bare GaAs(111)B-(2×2), neutral Zn atom on Ga's site, 1.66 nm² cell / HSE06-D3(BJ)//r2SCAN+rVV10 (remark: r2SCAN+rVV10 missed its lab check; may include the trapping of the dopant's carrier) / segregation energy from the 6th to the 2nd atomic layer, negative if favorable -0.09 eV / fourth-layer segregation energy, referenced to the sixth layer, negative if favourable -0.02 eV
aqueous oxidation of the Si-H bond of Si-H on the dimer of a nine-atom cage cut from Si(100) and capped with H (a cluster model of silicon) by peracetic acid, 3 further explicit waters, etchant at 1 mol/L, one-step oxidation / PBE0-D3(BJ)/SMD//B3LYP-D4 (remark: this method missed its lab check) / complexation free energy at 25 °C (reactant complex minus separated reactants) 23.1 kJ/mol / ΔG‡ vs separated reactants (Si–O and H–O formation, Si–H and O–O cleavage, transfer of 2 H, 25 °C) 107.1 kJ/mol / relative Gibbs energy of the post-reaction complex (25 °C, separated reactants as zero) -386.8 kJ/mol
Mo(110)/w-Al0.67Sc0.33N(0001)/Mo(110) capacitor in short circuit, 10 cation planes thick, ordered alloy with zigzag chains of the rarer cation, bcc Mo strained to fit the film, abrupt single-domain model / LDA on r2SCAN+rVV10 geometries (remark: not checked against measurements) / out-of-plane electric field E_film (negative if opposed to the polarization P) 1.6 MV/cm
Al vacancy on the Lu-terminated (100) surface of C15 Al2Lu, ideal cut, lowest-energy termination / r2SCAN + transition-state theory with r2SCAN vibrations (remark: this method missed its lab check on pure metals' adatoms; its lowest form is Lu vacancy plus Lu on Al's site; uses lower magnetic states in which it wasn't relaxed; this ideal face wouldn't be stable in equilibrium) / log₁₀ defect diffusivity (cm²/s) at 300 °C along the faster of two perpendicular in-plane axes -14.7 / log10 of the surface mass-transfer diffusivity δD in cm³/s at 100 °C along the faster-diffusing of two orthogonal surface axes of a stoichiometric crystal -34.0 / log10 of the surface mass-transfer diffusivity δD in cm³/s at 300 °C along the faster-diffusing of two orthogonal surface axes of a stoichiometric crystal -25.6 / log10 of the surface mass-transfer diffusivity δD in cm³/s at 400 °C along the faster-diffusing of two orthogonal surface axes of a stoichiometric crystal -23.3
Ni3Al (Pm-3m, #221), Cl interstitial (Cl(i)), most stable site, Cl next to 6 Ni / r2SCAN (remark: run without spin, though r2SCAN would give the crystal moments; rough, from a coarse k-mesh) / relaxation volume 21.9 Å3
Cu2O(100) slab with 5.6 bridge-bonded OH per nm² (native Cu oxide model), reaction [C5H7O2]* + HfCl4 → Cl* + [C5H7O2]HfCl3* at a full inhibitor layer of acetylacetone (enol) (bound by Hacac + OH* → C5H7O2* + H2O; 2.8 per nm²), 1.43 nm² cell, gas at 10 Pa / transition-state theory on optB88-vdW//r2SCAN+rVV10 (remark: not checked against measurements; from a constrained structure, not a true saddle; with estimated vibrations) / Arrhenius activation energy for reaction from the adsorbed state (250 °C) 0.35 eV / log10 of the forward rate constant from the adsorbed state (s⁻¹) at 250 °C 8.6 / log10 of the site-normalised forward rate (s⁻¹) at 250 °C, reverse step neglected -0.5
Si dangling bond with two Si and one O back bonds near the Si(001)/HfO2 interface, 0.6 Å into the Si from interface 2, the lower (001) face of Si against HfO2, total charge 0, reaction: Si• + NH3 → Si-NH2 + H / HISS (remark: one path at one site in one model; the bonds that change differ from those named; the released atom ends up bonded, not free; not checked against measurements) / reverse reaction barrier 0.68 eV
Y11Ni4In9 (Cmmm, #65), r2SCAN structure, axes c < a < b / r2SCAN / ρ₀λ product along a (constant mean free path approximation) 44.4 ×10⁻¹⁶ Ω m² / resistivity–mean free path product for transport along b, constant-λ approximation 61.0 ×10⁻¹⁶ Ω m² / (ρ₀λ)_c, constant mean free path 14.6 ×10⁻¹⁶ Ω m² / constant-mean-free-path ρλ (harmonic mean over the three principal axes) 28.0 ×10⁻¹⁶ Ω m²
N occupying the oxygen site in underdense a-InGaZnO4 (ρ = 5.24 g cm⁻³), at an O site originally bonded to Ga at 1.82 Å, Ga at 1.89 Å, Zn at 2.03 Å / HISS (remark: a learned potential made the glass; not checked against measurements, and a related check on crystals missed; one site in one model) / trap depth E_c − E_t (+/-) 1.52 eV / trap level E_t − E_v (+/-) 1.70 eV
suspended 6-cation-layer-thick TiO2 membrane cut parallel to the (001) plane of anatase (I41/amd), 2×2 cell, with 2 × (O added as a peroxide) on each face per 57 Å² cell / r2SCAN on r2SCAN+rVV10 geometries (remark: not checked against measurements) / surface energy per unit area (mean of both faces, relative to the crystal and free O2 at 0 K) 1.23 J m-2 / chemisorption energy per O from O2 as a peroxo species on the bare film (negative when favoured) 0.087 eV / absolute vacuum-level difference between the two surfaces 0.01 eV
aqueous acid–base equilibrium [As(H2PO4)(OH)2] ⇌ H⁺ + [As(HPO4)(OH)2]⁻, ligand, in any protonation state: phosphate / r2SCAN-D4/SMD//B3LYP-D4 with no outer waters and a literature proton hydration energy (remark: the same calculation in ωB97M-V/SMD missed its lab check; the method's mean absolute error on like measurements is 4.0 log units) / −log₁₀ K_a (T = 25 °C) 1.6
Cu adatom on free-standing single-layer hexagonal BN with a four-atom vacancy (one N plus its three nearest neighbours) and 6 O-substituted rim atoms, where it lands, in a periodic sheet of 68 atoms / HSE06+rVV10 on r2SCAN+rVV10 geometries / highest occupied molecular orbital (HOMO) energy with respect to the vacuum on the atom's side of the sheet -3.54 eV / energy of the lowest unoccupied state referenced to the atom-side vacuum level -1.85 eV